Calculated properties

non-crystalline InGaZnO₄, O atom (bonded to 3 Ga at 1.85 to 1.91 Å), pristine, quenched model 1; LAK on r²SCAN geometries (remark: such values missed their lab check; a learned potential made the glass); quadrupole coupling C_Q of ¹⁷O: 5.06 MHz